Q: What does MS-B86bl give for Au2GaSb (R-3m)?
A: The density of states within about 0.2 eV of the Fermi level is 0.429 states/eV per atom and the mean Fermi velocity is 11.42 10⁵ m/s.

Q: What does GGA-PBEsol give for Hf3CP2 (Immm)?
A: The density of states within about 0.2 eV of the Fermi level is 0.348 states/eV per atom, the shear modulus (Hill average) is 102.0 GPa, the Young's modulus (Hill average) is 255.2 GPa, the Poisson's ratio (Hill average) is 0.251, the longitudinal speed of sound in a polycrystal is 5.347 km/s and the transverse speed of sound in a polycrystal is 3.082 km/s.

Q: What does vdW-DF-C09 give for Sc3Se2S2 (C2/m) (+2% biaxial strain in the (001) plane)?
A: The density of states within about 0.2 eV of the Fermi level is 0.314 states/eV per atom.

Q: What does HSE give for Zr2Cr3Ir (R-3m) (lattice fixed to that of Zr2V3Ir)?
A: The density of states within about 0.2 eV of the Fermi level is 0.744 states/eV per atom.

Task: estimate the HSE12 result for In3NAsSb (P3m1) (+1% uniaxial deformation along [1-100], cell otherwise fixed).
Answer: density of states within about 0.2 eV of the Fermi level 0.133 states/eV per atom

Q: What does BEEF-vdW give for CaAuLi (Imm2) (at 4.5 gigapascals)?
A: The density of states within about 0.2 eV of the Fermi level is 0.467 states/eV per atom.

Q: What does r²SCAN give for HfNbC (R3m)?
A: The density of states within about 0.2 eV of the Fermi level is 0.621 states/eV per atom, the mean Fermi velocity is 4.095 10⁵ m/s, the Drude plasma energy (mean over directions) is 4.618 eV, the Drude plasma energy (in the basal plane) is 4.291 eV, the Drude plasma energy (along c) is 5.210 eV and the resistivity times mean free path, ρλ (mean over directions) is 10.73 10⁻¹⁶ Ω m².

Task: estimate the GGA-PBEsol result for Ba2CoSbO6 (Fm-3m) (remark: not the ground state).
Answer: density of states within about 0.2 eV of the Fermi level 0.613 states/eV per atom, spin polarisation near the Fermi level -81.90 %, shear modulus (Hill average) 50.25 GPa, Young's modulus (Hill average) 134.8 GPa, elastic constant C11 166.0 GPa and elastic constant C12 129.2 GPa

Q: What does r²SCAN+rVV10 give for Sn3S2Se2Te2 (P3m1)?
A: The density of states within about 0.2 eV of the Fermi level is 0.211 states/eV per atom.

Q: What does r²SCAN+SOC give for La2CuAgGe2 (P-6m2)?
A: The density of states within about 0.2 eV of the Fermi level is 0.256 states/eV per atom.

Task: estimate the rSCAN result for SrHfAu2Ga2 (P-6m2).
Answer: density of states within about 0.2 eV of the Fermi level 0.281 states/eV per atom

Task: estimate the EV93 result for HfCuAl (Immm) (lattice fixed to that of HfCuZn).
Answer: density of states within about 0.2 eV of the Fermi level 0.740 states/eV per atom

Task: estimate the MS-B86bl result for Ca2LaS3 (P-3m1).
Answer: density of states within about 0.2 eV of the Fermi level 0.281 states/eV per atom

Q: What does HSE12 give for HfPtSi (P63mc)?
A: The density of states within about 0.2 eV of the Fermi level is 0.156 states/eV per atom.

Q: What does AM05 give for Sc2HfN3 (Immm)?
A: The density of states within about 0.2 eV of the Fermi level is 0.178 states/eV per atom.

Q: What does LDA give for V2WMo (Fm-3m) (at 6 gigapascals)?
A: The density of states within about 0.2 eV of the Fermi level is 0.626 states/eV per atom and the mean Fermi velocity is 7.020 10⁵ m/s.

Q: What does BEEF-vdW give for KNa2Hg3SbP (R3m)?
A: The density of states within about 0.2 eV of the Fermi level is 0.537 states/eV per atom.

Task: estimate the WC result for PdZn5 (P-62m).
Answer: density of states within about 0.2 eV of the Fermi level 0.255 states/eV per atom

Q: What does r²SCAN give for Zr2Cd3 (P4/nmm) (lattice fixed to that of Zr2Au3)?
A: The density of states within about 0.2 eV of the Fermi level is 0.992 states/eV per atom.

Task: estimate the HSE result for NbAlCo4 (F-43m).
Answer: density of states within about 0.2 eV of the Fermi level 0.134 states/eV per atom, spin polarisation near the Fermi level -26.77 % and largest spin moment on one atom 1.973 μB

Task: estimate the r²SCAN-L result for MgZrRuRh (F-43m).
Answer: density of states within about 0.2 eV of the Fermi level 0.605 states/eV per atom and mean Fermi velocity 5.102 10⁵ m/s

Task: estimate the LDA result for CoPdPt2N (P4/mmm).
Answer: density of states within about 0.2 eV of the Fermi level 1.267 states/eV per atom, spin polarisation near the Fermi level -34.07 % and largest spin moment on one atom 1.044 μB

Q: What does WC give for ZrTiSi (I4/mmm) ((001) in-plane biaxial strain of +2.4%, no out-of-plane cell relaxation)?
A: The density of states within about 0.2 eV of the Fermi level is 1.089 states/eV per atom.

Q: What does GGA-PBEsol give for TiCu3 (Fm-3m)?
A: The density of states within about 0.2 eV of the Fermi level is 0.731 states/eV per atom, the mean Fermi velocity is 3.340 10⁵ m/s, the shear modulus (Hill average) is 45.08 GPa, the Young's modulus (Hill average) is 123.7 GPa, the elastic constant C11 is 175.9 GPa and the elastic constant C12 is 153.4 GPa.